## RbSnSb in P63mc
r²SCAN results
net magnetization: 0.00 μ_B/atom

## orthorhombic ScTeI in Pmmn
r²SCAN+rVV10 results
G-modulus: 17 GPa
Young's modulus (Y): 42 GPa

## orthorhombic Si3N4 in Pmn2_1
r²SCAN results
computed Eg: 4.70 eV
measured: Si3N4 (amorphous): band gap = 5.0 eV (298 K)

## trigonal Ni2Pd3 in P-3m1, (0001)-oriented surface
r²SCAN results
γ_surf: 1.40 J/m2

## tetragonal Ta12O11 in I4/mmm
r²SCAN results
incompressibility: 267 GPa

## orthorhombic Y2GaP3 in Imm2, spin polarisation off
r²SCAN+rVV10 results
formation energy per atom: -1.36 eV per atom

## tetragonal MgIn2GeN4 in I-42m
r²SCAN results
net magnetization: 0.00 μ_B/atom

## HfAlC in P4/nmm
r²SCAN results
formation energy per atom: -0.62 eV per atom

## monoclinic BeAl2SiN4 in Pc
GW (G0W0@r²SCAN) results
computed Eg: 7.30 eV

## Nb2Sb2O7 in C2/c, no spin
r²SCAN+rVV10 results
volume: 14.3 Å³/atom

## hexagonal FeIr3 in P6_3/mmc, (0001)-oriented surface
r²SCAN results
γ_surf: 2.33 J/m2

## orthorhombic MoTcP2 in Pmn2_1
r²SCAN results
volume: 14.1 Å³/atom

## TaAs in P63/mmc
r²SCAN results
incompressibility: 184 GPa

## rhombohedral Sc2Be6C4O in R-3m
r²SCAN results
mass per unit volume: 3.19 g/cm^3
decomposition energy ΔEd (compound minus competing phases): -5 meV atom⁻¹
cohesive energy (E_coh): 5.80 eV per atom

## monoclinic Mg4Mo2O9 in C2/c
r²SCAN+U results
incompressibility: 156 GPa

## hexagonal LiNi in P-6m2
r²SCAN results
net magnetization: 0.00 μ_B/atom

## orthorhombic NiCuAuSe in Immm
r²SCAN+rVV10 results
mass per unit volume: 10.71 g/cm^3
decomposition energy ΔEd (compound minus competing phases): 97 meV atom⁻¹
cohesive energy (E_coh): 4.00 eV per atom
electronic DOS g(EF): 0.26 per eV per atom

## CuMnVSe4 in Imma
r²SCAN+rVV10 results
maximum local moment m_max: 3.65 μB
Js: 0.42 T
unsigned degree of spin polarisation at EF: 90 %
energy of the lowest non-ferromagnetic order relative to the ferromagnetic state: 63 meV per magnetic atom

## orthorhombic SrRh2Te5 in Pmn2_1
the learned potential PET-MAD, at its own relaxed structure and not DFT's results
volume V after geometry optimisation with a machine-learned force field: 30.03 Å³/atom
formation energy ΔEf with structures relaxed and evaluated by a machine-learned interatomic potential: -0.679 eV per atom
energy relative to competing phases from a machine-learning potential at its own optimized geometries: 189 meV atom⁻¹

## tetragonal NaBa3Sc2InAs2O5 in I-4m2
r²SCAN results
mass per unit volume: 5.45 g/cm^3
decomposition energy ΔEd (compound minus competing phases): 11 meV atom⁻¹
cohesive energy (E_coh): 5.22 eV per atom

## YIn2N3 in P63mc
r²SCAN results
volume: 15.4 Å³/atom

## Mg3Al3N5 in R-3m
HSE06 results
net magnetization: 0.00 μ_B/atom

## WFePt2 in I4/mmm
r²SCAN results
G-modulus: 115 GPa
Young's modulus (Y): 301 GPa

## triclinic Mn2Fe5 in P-1, (0 1 -1)-oriented surface
r²SCAN results
γ_surf: 2.31 J/m2

## orthorhombic Sb2SiSe5 in Cmc2_1
r²SCAN+rVV10 results
net magnetization: 0.00 μ_B/atom

## orthorhombic BiNi2AlO6 in Pnma
r²SCAN+U+rVV10 results
formation energy per atom: -1.64 eV per atom

## BaAgZnO3 in Amm2
r²SCAN results
net magnetization: 0.00 μ_B/atom

## tetragonal Mo4CrFe3Pt8 in P4/mmm
r²SCAN results
incompressibility: 240 GPa

## monoclinic As4Te4 in P2_1/c, (0 1 1)-oriented surface
r²SCAN results
γ_surf: 0.08 J/m2

## monoclinic CoSc2VN4 in C2/m
r²SCAN results
mass per unit volume: 4.64 g/cm^3
decomposition energy ΔEd (compound minus competing phases): 198 meV atom⁻¹
cohesive energy (E_coh): 5.81 eV per atom
electronic DOS g(EF): 0.02 per eV per atom

## NaCa3Mn8Si8 in P4/mmm, (113) surface
PBEsol results
electron work function: 3.77 eV

## PaNi2Al3 in P6/mmm
r²SCAN results
formation energy per atom: -0.60 eV per atom